monoclinic ordered BaCu$_2$Te$_{1.25}$Se$_{0.75}$ (space group Pm) by r²SCAN (remark: doubtful: it includes the strain energy of another functional's geometry) -> energy of mixing ΔE$_{mix}$ (reference states: BaCu$_2$Te$_2$ and BaCu$_2$Se$_2$, both in space group Pnma) 6.307 meV per atom